DFT results

compound & symmetry & system & functional & remark & result \\
\hline
trigonal ordered Ge₀.₂₅Si₀.₇₅ & #156 & neutral Ge self-interstitial (Geᵢ), 36-atom cell & r2SCAN meta-GGA & doubtful & net spin magnetisation per cell 0.250 Bohr magnetons; largest local spin magnetic moment μ_spin 0.031 Bohr magnetons \\
tetragonal ordered W₀.₅Mo₀.₅O₃ & #99 & neutral O monovacancy (V_{O}) (next to 1 Mo), 32-atom cell & DFT (PBEsol) & doubtful & net spin magnetisation per cell 0.444 Bohr magnetons; largest local spin magnetic moment μ_spin 0.086 Bohr magnetons \\
cubic CaZrO3 & Pm-3m & Nb substituting for Zr, 25% Nb & rSCAN & doubtful: the moment doesn't fit the electron count, so bands are partly filled on this k-mesh & net spin magnetisation per cell 0.719 Bohr magnetons; largest local spin magnetic moment μ_spin 0.344 Bohr magnetons \\
SnSi5N8 & Pm & neutral N vacancy (site 4 of 8), 28-atom cell & r2SCAN meta-GGA & doubtful & net spin magnetisation per cell 0.499 Bohr magnetons; largest local spin magnetic moment μ_spin 0.067 Bohr magnetons \\
CsGaS2-mC16 & C2/c & neutral Cs vacancy, 32-atom cell & DFT (PBEsol) & doubtful & net spin magnetisation per cell 0.183 Bohr magnetons; largest local spin magnetic moment μ_spin 0.014 Bohr magnetons \\
trigonal ordered Hf₀.₅Zr₀.₅SSe & #156 & substitutional As impurity at the S site (As_{S}) (next to 3 Hf), under +1% of biaxial strain in the (0001) plane, 1 in 8 & DFT (PBE) & doubtful & net spin magnetisation per cell 0.168 Bohr magnetons; largest local spin magnetic moment μ_spin 0.053 Bohr magnetons \\
CdSnO3 & R32 & N substituting for O (4-fold site), 16.7% N & revPBE+D3(BJ) & - & net spin magnetisation per cell 1 Bohr magnetons; largest local spin magnetic moment μ_spin 0.554 Bohr magnetons \\
triclinic ordered Ga₀.₅Al₃.₅N₃P & #1 & neutral N monovacancy (V_{N}) (site 5 of 6), 32-atom cell & DFT (PBE) & doubtful: the moment doesn't fit the electron count, so bands are partly filled on this k-mesh & net spin magnetisation per cell 0.623 Bohr magnetons; largest local spin magnetic moment μ_spin 0.126 Bohr magnetons \\
rhombohedral Al₂NP & #160 & neutral N monovacancy (V_{N}), 28-atom cell & r2SCAN0 & doubtful: the moment doesn't fit the electron count, so bands are partly filled on this k-mesh & net spin magnetisation per cell 0.500 Bohr magnetons; largest local spin magnetic moment μ_spin 0.033 Bohr magnetons \\
demicheleite-(Cl) (BiSCl) & - & neutral Bi monovacancy (V_{Bi}), 24-atom cell & DFT-LDA & doubtful & net spin magnetisation per cell 0.000 Bohr magnetons; largest local spin magnetic moment μ_spin 0.000 Bohr magnetons \\
rhombohedral ordered In₀.₅Al₁.₅O₃ & #146 & substitutional Hg impurity at the Al site (Hg_{Al}) (site 2 of 3), 1 in 12 & optB88-vdW & doubtful: a missing or small moment may come from starting with too little spin, or none & net spin magnetisation per cell 0.000 Bohr magnetons; largest local spin magnetic moment μ_spin 0.000 Bohr magnetons \\
orthorhombic AlBAs₂ & #24 & neutral B-on-As antisite defect (B_{As}) (site 1 of 3), 32-atom cell & r2SCAN meta-GGA & doubtful: the k-mesh, or the interpolation on it, may be too coarse & net spin magnetisation per cell 0.074 Bohr magnetons; largest local spin magnetic moment μ_spin 0.026 Bohr magnetons \\
HgZnSeTe & R3m & Bi substituting for Te, 1 in 7 & LAK & doubtful & net spin magnetisation per cell 0.250 Bohr magnetons; largest local spin magnetic moment μ_spin 0.093 Bohr magnetons \\
Ge3Si3N8 & P-6 & neutral Si-on-N antisite (next to 3 Si), 28-atom cell & MS2 & doubtful & net spin magnetisation per cell 0.500 Bohr magnetons; largest local spin magnetic moment μ_spin 0.128 Bohr magnetons \\
cubic Ba₂TiSnO₆ & #225 & neutral Sn monovacancy (V_{Sn}), 40-atom cell & HSE06 hybrid DFT & doubtful & net spin magnetisation per cell 4 Bohr magnetons \\
orthorhombic ordered LiCl₀.₇₅Br₀.₂₅ & #65 & substitutional Te impurity at the Br site (Te_{Br}), 1 in 4 & DFT-LDA & doubtful & net spin magnetisation per cell 0.333 Bohr magnetons; largest local spin magnetic moment μ_spin 0.193 Bohr magnetons \\